When tetragonal Cu1 Li1 Sc2 Se4 (I-42m) is calculated with PBEsol, the elastic Debye temperature is 173.7 K.
We ran PBEsol on triclinic Ag1 Ca1 Ga1 S1 Se2 (P1) and found that its electron effective mass is 0.17 electron masses.
We ran HSE06 on LaRh3B (Pm-3m) and found that its formation energy is -0.9 eV per atom.
We ran PET-OMAD-S (machine-learned potential) on YScV2O8 (I-4) and found that its transverse speed of sound in a polycrystal is 3.519 km/s and its elastic Debye temperature is 530.0 K.
When CaPtNiSi2 (I-4m2) is calculated with PET-OMat-S (machine-learned potential), the formation energy is -0.8 eV per atom.
In experiments on ZrN (Fm-3m), the formation enthalpy is -87 kcal/mol (298 K). We ran HSE06 on hexagonal zirconium(III) nitride (ZrN) (P-62m) (remark: doubtful: it includes the strain energy of another functional's geometry) and found that its formation energy is -1.5 eV per atom.
When beta-trisilicon tetranitride ([0001]–[1-100] shear strain: +1.12%) is calculated with GFN1-xTB (tight binding), the energy relative to the unstrained cell is 0.318 meV/atom and the shear stress is 0.802 GPa.
We ran HSE12 on Ba3PtAu2As3 (R32) and found that its calculated band gap is 0.0 eV.